Simulation summary

We ran HSE06 on ZnCd2S2Te in Cm and found that its density is 5.064 g/cm³, its mean distance to the nearest neighbour is 2.481 Å, its mean distance from Zn to its 4 nearest neighbours is 2.465 Å and its mean distance from Cd to its 4 nearest neighbours is 2.649 Å.

Measurements on TiTe2 (CdI2 type, P-3m1) find a density of 6.26 g/cm³ (X-ray diffraction). When TiTe2 in Fd-3m is calculated with r2SCAN, the density is 5.888 g/cm³, the mean distance to the nearest neighbour is 2.782 Å, the lattice constant a is 11.10 Å and the mean distance from the Te site to its 3 nearest neighbours is 2.782 Å.

We ran r2SCAN on In4BAs4Sb in R3m and found that its density is 5.499 g/cm³, its mean distance to the nearest neighbour is 2.502 Å, its lattice constant a is 4.225 Å, its lattice constant c is 52.24 Å and its mean distance from the In site to its 4 nearest neighbours is 2.654 Å.

We ran r2SCAN on Ga2NAs in P-4m2 and found that its density is 5.747 g/cm³, its mean distance to the nearest neighbour is 2.141 Å, its lattice constant a is 3.610 Å, its lattice constant c is 5.065 Å and its mean distance from the N site to its 4 nearest neighbours is 2.067 Å.

When B2 MnPd in Pm-3m (-2.4% biaxial strain in the (001) plane) is calculated with r2SCAN (remark: not the ground state), the density is 8.860 g/cm³, the mean distance to the nearest neighbour is 2.702 Å, the shortest distance from Pd to its first shell of neighbours is 2.702 Å, the longest distance from Pd to its first shell of neighbours is 2.702 Å and the strain normal to the (001) plane is 5.466 %.

We ran r2SCAN on Al2S2Se in Imm2 and found that its density is 2.867 g/cm³, its mean distance to the nearest neighbour is 2.300 Å, its lattice constant a is 3.694 Å, its lattice constant b is 11.45 Å, its lattice constant c is 5.398 Å and its mean distance from the Al site to its 4 nearest neighbours is 2.302 Å.

We ran r2SCAN on Rb2PdH6 in Fm-3m ([110] axis strained uniaxially by -0.8%) and found that its density is 3.048 g/cm³, its mean distance to the nearest neighbour is 1.941 Å, its shortest distance from Pd to its first shell of neighbours is 1.629 Å, its longest distance from Pd to its first shell of neighbours is 1.629 Å and its mean transverse strain is 0.228 %.

We ran r2SCAN+rVV10 on Ga3BiSe4Te2 in Cm and found that its density is 5.952 g/cm³, its mean distance to the nearest neighbour is 2.522 Å, its lattice constant a is 19.91 Å, its lattice constant b is 3.995 Å, its lattice constant c is 6.964 Å and its β of the conventional cell is 94.72 °.

We ran r2SCAN on BaAuGa2Al in I-4m2 and found that its density is 7.396 g/cm³, its mean distance to the nearest neighbour is 2.821 Å, its lattice constant a is 4.461 Å, its lattice constant c is 11.30 Å and its mean distance from the Au site to its 4 nearest neighbours is 2.667 Å.

When Zn2HfTiO6 in R3 is calculated with HSE06, the density is 6.930 g/cm³, the mean distance to the nearest neighbour is 1.957 Å, the lattice constant a is 5.186 Å, the lattice constant c is 13.99 Å and the mean distance from the Hf site to its 6 nearest neighbours is 2.090 Å.

We ran r2SCAN on Hf2N2S in Immm and found that its density is 8.426 g/cm³, its mean distance to the nearest neighbour is 2.222 Å, its lattice constant a is 3.495 Å, its lattice constant b is 4.119 Å, its lattice constant c is 11.42 Å and its shortest distance from Hf to another atom is 2.116 Å.

When Ba2AgO2Cl in R-3m is calculated with PBEsol, the density is 4.954 g/cm³, the mean distance to the nearest neighbour is 2.393 Å, the lattice constant a is 4.210 Å, the lattice constant c is 29.49 Å and the mean distance from the Ag site to its 2 nearest neighbours is 2.006 Å.